Computed values

Calculations on a surface Pd atom (bonded to 9 Pd, and to C of the adsorbate; 0.1 Å above the adsorbate-free surface's top heavy atom; one of 5 alike) beside reacted W(CO)6 (split into C5O5W (on Pd) and CO (on Pd)) on bare Pd(111) slab (surface concentration Γ = 0.95 nm⁻²) with PBEsol ΔSCF on r2SCAN+rVV10 geometries (remark: its lab check passed, but had no case like this; other products may be lower) yield a Pd 3d5/2 core-level binding energy relative to E_F (calibrated against one experimental peak) of 335.42 eV and a Pd 3d5/2 chemical shift referenced to the substrate's own Pd 3d5/2 line of 0.34 eV.